DFT results

Formula, Space group, Method, Result
K2Cu3As4O12, C2/m, r2SCAN+U, magnetic moment 0.0 Bohr magnetons per atom
Zr4Fe7Si6, Im-3m, r²SCAN, G 96.4 GPa; E 236 GPa; lateral contraction ratio ν 0.22; crystallographic density Dx 6.36 g/cm³; bulk modulus B 141 GPa; universal elastic anisotropy index 0.03
KBaScF6, P-31c, r2SCAN + SOC, SOC-induced valence-band spin splitting 0.00 meV; valence-band spin-splitting strength αv 0.00 eV Å; spin-orbit-induced spin splitting in the conduction band 0.00 meV; k-linear conduction-band spin-splitting coefficient 0.00 eV Å
La4Bi2TeSe, P2/m, r2SCAN+rVV10, ΔHf -1.7 eV/atom